DFT results

| Compound | Space group | Method | Result |
|---|---|---|---|
| Ba2FN | P-3m1, #164 | r²SCAN+rVV10 | density 5.87 g/cm³; cohesive energy 4.56 eV/atom |
| Al2BeMgTe5 | Cm, #8 | r²SCAN | density 4.38 g/cm³; energy above competing phases 52 meV/atom; cohesive energy 3.28 eV/atom |
| Bi2TeO4Br2 | I4/mmm | r²SCAN+rVV10 | density 7.84 g/cm³; energy above competing phases 145 meV/atom; cohesive energy 3.53 eV/atom |
| spinel Ge2N4Sn | - | r²SCAN | density 6.90 g/cm³; energy above competing phases 139 meV/atom; cohesive energy 4.28 eV/atom |